Computed values

Calculations on BaPbSn$_2$O$_6$ (Amm2) with GGA-PBE yield a harmonic average of the effective mass of holes over crystal directions of 1.411 m_0. Calculations on ordered Hf$_{0.75}$Zr$_{0.25}$O$_2$ (P-42m) with r²SCAN yield an average electron effective mass of 0.94 m_0. Measurements on TiO2 (anatase, I41/amd) at ambient pressure find a smallest direct gap of 3.5 eV. Calculations on TiO$_2$ (P4$_2$/nmc) (at p = 8 GPa) with GW (G₀W₀@PBEsol) yield a calculated lowest direct bandgap of 3.940 eV. With PBE+D3(BJ), we obtain for NbWS2Te2 (P3m1) (+0.5% uniaxial strain along [1-100]) an average Poisson strain of -0.095 %. Calculations on AgCuAl2 (P2/m) with GGA-PBE yield a smallest first-neighbour distance of copper of 2.699 Å and a maximum first-shell Cu–neighbour separation r$_{max}$ of 2.899 Å. With MACE-MPA-0 (machine-learned potential), we obtain for LaZn$_3$Si$_2$ (P6/mmm) (initial structure: P6/mmm) a volume per atom of 18 Å³/atom. With GFN1-xTB (tight binding), we obtain for ordered In$_{0.2}$Ga$_{0.6}$Al$_{0.2}$P (R3m) a lowest zone-center optical phonon frequency (negative if imaginary) of 41.46 cm⁻¹. Experimentally, unstrained ZnO (zinc blende, F-43m) has a band gap of 3.27 eV. Calculations on ZnO (F-43m) (uniaxial strain ε = +1.6% along [111]) with HSE06@PBE yield a calculated band gap of 2.3 eV.